Calculated properties

Formula; Space group; Case; Theory; Remark; Result
Ge2MoPt2Si; No. 26; -; mBEEF; doubtful: it includes the strain energy of another functional's geometry; formation energy -0.5 eV/atom
Ir2PdSn4(10-11) surface; No. 166; 3.6 Å film; r2SCAN; -; density of states N(E) averaged over approximately E_F ± 0.2 eV 0.761 states/eV per atom